First-principles data

With rev-vdW-DF2//r²SCAN+rVV10, we obtain for the etch step (*O)3SiF + HF(g) → (*O)2SiF2 + *OH (HF breaking the Si-O back bond) on a-SiO2 with F at an areal density of 4.1 × 10¹⁴ cm⁻² (attack on the 1.64 Å bond of the Si with pre-reaction bonds to F (1.56 Å) and O (1.61, 1.62, 1.64 Å), in a cell of 1.45 nm²) (remark: r2SCAN+rVV10 missed its lab check on barriers; one patch of a glass that a learned potential made; one site of one small amorphous model; the surface is metastable, as it has a lower form) an activation barrier (from the adsorbed state) of 1.16 eV, a transition-state energy (relative to the separated reactants) of 0.89 eV, a reverse barrier of 2.06 eV and an overall barrier (largest rise from any state to a later one) of 1.16 eV.